Computed values

slab model of the orthorhombic Pca21 ZrO2 (100) surface (free-standing, 6 cation layers), polar axis c, 1×2 cell, bare, 1 La for Zr and 1 F for O per 51 Å² cell, dopants in the second cation layer
functional: PBEsol on r2SCAN+rVV10 geometries
remark: not checked against measurements
solution energy of lanthanum for host + hexagonal La2O3 + HF → La-doped host + monoclinic ZrO2 + H2O: -0.923 eV per La
doping-induced shift of the dopant-side vacuum level relative to the far-side vacuum level: 0.49 eV